{"formula": "MoO2(C2H4)I on Mo(110)", "xc": "r2SCAN+rVV10//rev-vdW-DF2", "remark": "the same calculation in rev-vdW-DF2 missed its lab check", "energy of formation from Mo(s), CH4(g), HI(g), H2O(g) and H2(g) [eV]": -3.89}
{"formula": "a-Ga-Zn-O (Ga:Zn = 1:2) containing an O_i defect", "case": "at a site where it rests at charge 0 as a peroxide ion, with O bonded to Zn at 1.97 Å, Ga at 2.21 Å, Zn at 2.24 Å, and O bonded to Zn at 1.93 Å, Zn at 2.00 Å, Fermi level at the conduction band minimum, against ½O2", "xc": "hybrid DFT (HSE06)", "remark": "a learned potential made the glass; not checked against measurements, and a related check on crystals missed; a single hole may be bound too weakly; one site in one model", "ΔEf (charge -1) [eV]": 0.26}
{"formula": "Cp adsorbed on Co(0001)", "xc": "RPBE//rev-vdW-DF2", "remark": "the same calculation in rev-vdW-DF2 missed its lab check", "formation energy with CH4(g) and H2(g) as reference states [eV]": 6.26}
{"formula": "CH3C(CH2)NCHCNC/δ-Ni2Si(100) (Ni-terminated, axes b < a < c)", "xc": "RPBE//rev-vdW-DF2", "remark": "the same calculation in rev-vdW-DF2 missed its lab check", "formation energy (gas-phase references: CH4, NH3, H2) [eV]": 10.51}